r²SCAN (VASP) gives Te on Si's site at the quadruple Shockley stacking fault (4,4) on (0001) in SiC [P63mc] (4H polytype, Zhdanov numbers counted towards the Si face, charge 0) a Bader charge of Te (on the site nearest the fault plane) of 1.2 e, a shortest Te-C distance (on the site nearest the fault plane) of 2.085 Å, a displacement of Te off its site (on the site nearest the fault plane) of 0.35 Å, a Bader charge of Te (far from the fault) of 1.1 e, a shortest Te-C distance (far from the fault) of 2.095 Å and a displacement of Te off its site (far from the fault) of 0.36 Å.